Simulation summary

Within PET-MAD corrected by r2SCAN, by classical dynamics, AgSbO3 [Fd-3m] (element: Ag, temperature: 600, vacancies: 4) (remark: an upper limit) is found to have a log10 Ag self-diffusivity (or upper limit) in MD simulations with a DFT-corrected force field at T = 600 K and 4% Ag-site vacancy concentration of -7.75 cm²/s and a base-10 logarithm of the silver ion conductivity (or its upper limit) at 600 K with 4% vacancies on the silver sublattice from molecular dynamics using a DFT-corrected interatomic potential of -3.11 S/cm.